Computed values

With MACE-MPA-0 (machine-learned potential), we obtain for Pd2Pt2Al (space group I4/mmm) (+3% uniaxial strain along [100], other dimensions held) an energy relative to the unstrained cell of 10.45 meV/atom and a uniaxial stress, positive in tension of 6.994 GPa.
With PBEsol, we obtain for NaAgH2S2 (space group Pm) a hole mass (harmonic mean over directions) of 0.846 m_e.
Calculations on monoclinic Ir₄Mn (space group C2/m) (pressure: 4 GPa) with PBEsol yield a lattice constant a of 4.644 Å, a lattice constant b of 2.679 Å, a lattice constant c of 10.92 Å, a density of 20.35 g/cm³, a mean distance to the nearest neighbour of 2.610 Å and a shortest distance from Mn to its first shell of neighbours of 2.563 Å.
With HSE06, we obtain for trigonal Mg₄SnSiO₈ (space group P3m1) (under uniaxial strain of +2% in the [11̄00] direction, other dimensions fixed) a calculated smallest direct gap of 4.706 eV.
With r²SCAN, we obtain for BaCu2S2 (space group I4/mmm) (+1.5% uniaxial strain along [110], other dimensions held) an energy relative to the unstrained cell of 1.172 meV/atom and a uniaxial stress, positive in tension of 1.490 GPa.
With evGW0@r2SCAN, we obtain for orthorhombic Ag₂CdSnS₄ (space group Ama2) (in the Ag₂ZnSnS₄ lattice) a calculated band gap of 0.98 eV.
With LDA, we obtain for trigonal Zr₄Si₂CN (space group P3̄m1) an energy of formation of -1.21 eV/atom.
When Ar (Fm-3m) is measured, the shear modulus is 1 GPa (solid, 76.8 K, Hill average of single-crystal elastic constants), the Young's modulus is 3.5 GPa (solid, 0 K), the C11 is 2.33 GPa (fcc, single crystal, 82 K, Brillouin scattering), the C12 is 1.83 GPa (solid, single crystal, extrapolated to 0 K) and the C44 is 2 GPa (fcc, adiabatic, low temperature). With rVV10, we obtain for fcc Ar a shear modulus (Hill average) of 2.35 GPa, a Young's modulus (Hill average) of 6.02 GPa, an elastic constant C11 of 6.35 GPa, an elastic constant C12 of 3.79 GPa and an elastic constant C44 of 3.52 GPa.
Calculations on orthorhombic HfTi₂Ga₄ (space group Immm) (pressure: 16 GPa) with HSE06 yield a calculated band gap of 0.00 eV.
With revTPSS, we obtain for Ba2C3 (space group Pnnm) a mean electron mass of 0.88 m_e.
With rVV10+SOC, we obtain for W5Al2C3 (space group R-3m) (remark: doubtful: it includes the strain energy of another functional's geometry) an energy of formation of 0.17 eV/atom.
Calculations on tetragonal Mn₄Ni₅ (space group I4/mmm) (biaxially strained by +3% in the (001) plane) with HSE06 (remark: not the ground state) yield a calculated band gap of 0.00 eV.